First-principles data

Ag3 Cl6 Yb1 (space group P-1, no. 2) | r²SCAN+rVV10 | effective mass of electrons: 7.30 mₑ